Compound & Space group & Method & E$_{f}$ [eV per atom] & observed \\
\hline
hexagonal cadmium(II) telluride & P6$_{3}$/mmc & DFT-PBE & -0.3 & CdTe (F-43m): formation enthalpy = -92.5 kJ/mol (single crystal, 298 K) \\
tetragonal Ni$_{3}$Ag$_{3}$Sn$_{2}$ & P4mm & MACE-MPA-0 (machine-learned potential) & 0.0 & - \\
hexagonal InBiS$_{2}$ & P$\bar{6}$m2 & DFT-PBEsol & -0.1 & - \\
Lu3Ho2Ni2In4 & Pbam & DFT-PBE & -0.5 & - \\
Rb2Hf2O5 & P4/mmm & MACE-MPA-0 (machine-learned potential) & -2.9 & - \\
LaLuGa2O6 & I-42m & DFT-PBEsol & -2.7 & - \\
NiP2SnSe6 & C2 & rev-vdW-DF2 & -0.1 & - \\
trigonal CdMg$_{5}$S$_{3}$Te$_{3}$ & P3m1 & DFT (LDA) & -1.0 & - \\